Calculated properties

Crystal & Space group & Theory & Remark & Result \\
\hline
Sn$_{3}$Ge$_{3}$S$_{2}$Se$_{2}$Te$_{2}$ & Cm & optB88-vdW & - & reciprocal of the direction-averaged inverse hole effective mass 0.214 m_e \\
ordered Sn$_{0.6}$Ge$_{0.4}$S$_{2}$ & P$\bar{3}$m1 & SOGGA & - & reciprocal of the direction-averaged inverse hole effective mass 1.301 m_e \\
Hg$_{2}$ZnPbS$_{4}$ & I$\bar{4}$2m & GLLB-SC & - & reciprocal of the direction-averaged inverse hole effective mass 0.778 m_e \\
AuNaHPS$_{4}$ & P1 & GGA-PBEsol & - & reciprocal of the direction-averaged inverse hole effective mass 1.390 m_e; G$_{Hill}$ 4.29 GPa; E$_{VRH}$ 11.20 GPa; highest Gamma-point phonon wavenumber of the calculated cell 2387 cm^-1; Poisson's ratio (Hill) 0.306; isotropic aggregate V$_{P}$ 2.101 km/s \\
Sc2TaNbO8 & P2 & r2SCAN+D3(BJ) & doubtful & reciprocal of the direction-averaged inverse hole effective mass 2.546 m_e \\
In$_{2}$Ba$_{2}$O$_{5}$ & C2/m & AM05 & doubtful & reciprocal of the direction-averaged inverse hole effective mass 1.429 m_e \\
LuRbTe$_{2}$ & P6$_{3}$/mmc & r2SCAN meta-GGA & - & reciprocal of the direction-averaged inverse hole effective mass 0.398 m_e \\
Al$_{3}$P$_{2}$As & I$\bar{4}$m2 & r2SCAN meta-GGA & - & reciprocal of the direction-averaged inverse hole effective mass 0.332 m_e \\
CdSbBr & P2$_{1}$/m & rVV10 & - & reciprocal of the direction-averaged inverse hole effective mass 0.537 m_e; G$_{Hill}$ 9.13 GPa; E$_{VRH}$ 24.28 GPa; Poisson's ratio (Hill) 0.330 \\
ordered In$_{0.5}$Al$_{0.5}$N & P3m1 & LAK & - & reciprocal of the direction-averaged inverse hole effective mass 0.544 m_e \\
CaGeF$_{6}$ & R$\bar{3}$ & HSE06 hybrid DFT & doubtful & reciprocal of the direction-averaged inverse hole effective mass 6.140 m_e \\
Na$_{4}$Fr$_{4}$TeSe$_{3}$ & I4mm & r2SCAN+D4 & - & reciprocal of the direction-averaged inverse hole effective mass 1.077 m_e \\
RhNaSe$_{2}$ & R3m & GGA-PBEsol & doubtful: two programs disagree under PBEsol & reciprocal of the direction-averaged inverse hole effective mass 1.667 m_e \\
AuRb$_{2}$Cs$_{2}$I$_{2}$Cl & P2/m & r2SCAN meta-GGA & doubtful: two programs disagree under PBEsol & reciprocal of the direction-averaged inverse hole effective mass 1.581 m_e \\
Rb3CdH5 & I4/mcm & GGA-PBEsol & - & reciprocal of the direction-averaged inverse hole effective mass 1.041 m_e; G$_{Hill}$ 10.49 GPa; E$_{VRH}$ 25.57 GPa; C$_{11}$ 24.11 GPa; C$_{12}$ 7.95 GPa \\
SnZnO$_{3}$ & Amm2 & revTPSS & doubtful & reciprocal of the direction-averaged inverse hole effective mass 1.421 m_e \\